DFT results

According to rev-vdW-DF2, the reaction Ru(EtCp)(dmpd)* → Ru(cyclo[C(CHCH3)CHCHCHCH])(dmpd)* + H* on Ru(0001) precovered with 10.1 H per nm² (1.59 nm² cell, dmpd: 2,4-dimethylpentadienyl) (remark: this method missed its lab check on clean surfaces' barriers; the search may have missed a lower arrangement of the layer) has an activation energy from the adsorbed reactant of 0.51 eV and a change in apparent activation energy relative to the clean surface, both measured from the gas phase of 0.39 eV.
According to rev-vdW-DF2, cyclo[C(CH$_2$CH$_2$)CHCHCHCH]_ads → cyclo[C(CHCH$_2$)CHCHCHCH]_ads + H_ads at the molybdenum (110) surface (remark: this method missed its lab check) has an activation energy from the adsorbed reactant of 0.16 eV.